DFT results

tetragonal magnesium cadmium fluoride (MgCd2F6) [P42/mnm] by r2SCAN shifted to the HSE06 gap -> refractive index perpendicular to the c axis at 589 nm 1.48, refractive index at 589 nm for light polarized along c 1.51
rhombohedral silver tin telluride (Ag4Sn3Te8) [R-3m] by r2SCAN+rVV10 -> volume-normalised absorption cross-section of a small spherical particle in water over 400–700 nm 7.4 μm²/μm³, volume-normalised absorption cross-section of a small spherical particle in water over 700–1350 nm 7.4 μm²/μm³